Computed values

- HfTeSe (C2/m): LDA density of states within about 0.2 eV of the Fermi energy 0.134 states/eV per atom
- orthorhombic SrCu<sub>2</sub>GaSn (Imm2): optB88-vdW volume 21.5 Å^3/atom
- trigonal W<sub>3</sub>MoS<sub>2</sub>Se<sub>6</sub> (P3m1): optPBE-vdW volume 21.0 Å^3/atom
- tetragonal SrAg<sub>2</sub>S<sub>2</sub> (I4<sub>1</sub>/amd), +2% [110] uniaxial strain: r2SCAN theoretical band-gap energy 2.41 eV
- antiperovskite Ca<sub>3</sub>SnO, +2.25% (110) biaxial strain, out-of-plane dimension fixed: HSE06 theoretical direct band gap 0.393 eV, strain energy E<sub>s</sub> 10.28 meV/atom, mean in-plane stress (negative in compression) 3.089 GPa
- orthorhombic TiNbC<sub>2</sub> (Pmm2), in the WNbC<sub>2</sub> lattice: MACE-MPA-0 (machine-learned potential) lowest Γ-point phonon frequency excluding acoustic modes (imaginary reported as negative) 103.1 cm^-1
- orthorhombic InGaPSb (Pmm2), biaxially strained by +2% in the (100) plane: r2SCAN cell parameter a 4.159 Å, b lattice parameter 4.352 Å, cell length c 6.179 Å, ρ 5.008 g/cm3, ⟨d<sub>NN</sub>⟩ 2.552 Å, minimum distance from Ga to its nearest neighbors 2.463 Å
- cotunnite-type MgH<sub>2</sub>: PBEsol bulk modulus 66 GPa; vs experimental value: MgH2 (distorted CaF2 type): bulk modulus 47.4 GPa
- orthorhombic SrZrO<sub>3</sub> (Pnma), biaxially strained by -1% in the (001) plane: PET-OMat-S (machine-learned potential) strain energy E<sub>s</sub> 2.389 meV/atom, mean in-plane stress (negative in compression) -2.717 GPa
- trigonal PbSiTeO<sub>6</sub> (P312), in the PbGeTeO<sub>6</sub> lattice: DD-PBE0 theoretical band-gap energy 4.07 eV
- BaSnF6 (R-3m): PBEsol+D3(BJ) (remark: doubtful: it includes the strain energy of another functional's geometry) E<sub>form</sub> -3.13 eV atom⁻¹
- PbCl2 (P21/m): r2SCAN (remark: without LO-TO splitting) top zone-centre optical mode 193 cm^-1
- trigonal ZnP<sub>2</sub> (P-3m1): HSE06 (remark: doubtful: it includes the strain energy of another functional's geometry) E<sub>form</sub> 0.18 eV atom⁻¹; vs experimental value: ZnP2 (phase not stated): formation enthalpy -101.7 kJ/mol (298 K)
- Ag2CdTiTe4 (I-42m): TM volume 31.6 Å^3/atom
- trigonal Rb<sub>2</sub>LiIrBr<sub>6</sub> (P-3m1): PET-OMat-S (machine-learned potential) volume 32.6 Å^3/atom
- tetragonal CsAgPo (P4/nmm), biaxially strained by +3% in the (001) plane: PBEsol+D3(BJ)-ATM+SOC volume 35.0 Å^3/atom
- trigonal CdSn<sub>2</sub>Se<sub>2</sub>Te (P3m1), biaxially strained by -3% in the (0001) plane: HSE06 theoretical band-gap energy 0.00 eV
- cubic Cs<sub>3</sub>NaS (Pm-3m): HSE06 ρ 2.339 g/cm3, ⟨d<sub>NN</sub>⟩ 3.711 Å, cell parameter a 6.855 Å, average S-site bond length (6 nearest neighbors) 3.427 Å
- monoclinic CaLaAgTe<sub>3</sub> (P2<sub>1</sub>/m): PBEsol (remark: doubtful) low-frequency dielectric constant 17.0
- tetragonal Cd<sub>4</sub>S<sub>2</sub>SeTe (I-4): PBEsol electron effective mass 0.07 m_e
- triclinic AgMgVSO<sub>3</sub> (P1): PBEsol volume 16.9 Å^3/atom
- wurtzite BeS: rev-vdW-DF2 volume 14.4 Å^3/atom
- B3 AlP, sheared by +3% between the [110] and [001] axes: r2SCAN ⟨d<sub>NN</sub>⟩ 2.359 Å, minimum distance from P to its nearest neighbors 2.359 Å, longest P bond length in the first coordination shell 2.387 Å
- trigonal NaLiBe<sub>2</sub>As<sub>2</sub> (P-3m1): WC theoretical band-gap energy 1.35 eV